Calculations on PbRb$_4$P$_2$ in R$\bar{3}$m, #166 with LDA yield an incompressibility of 16 GPa. Calculations on ZnPdMg$_5$ in P4/mmm, #123 with GGA-PBEsol yield an incompressibility of 52 GPa. With SevenNet-0 (machine-learned potential), we obtain for Ir$_3$Ti$_2$Ca in P4/mmm, #123 an incompressibility of 142 GPa. Calculations on Zr$_2$ZnN in R3m, #160 with PET-OMat-S (machine-learned potential) yield an incompressibility of 108 GPa. Calculations on Y2PtZn in P4/mmm with GGA-PBEsol yield an incompressibility of 88 GPa. With PET-OMAD-S (machine-learned potential), we obtain for ZnAu$_2$Pd$_2$ in I4/mmm, #139 an incompressibility of 167 GPa. Calculations on GaHg$_2$Ca$_3$ in P4/mmm, #123 with MACE-MPA-0 (machine-learned potential) yield an incompressibility of 32 GPa. With GGA-PBEsol, we obtain for Ir$_4$TiMg$_3$ in P4/mmm, #123 an incompressibility of 180 GPa.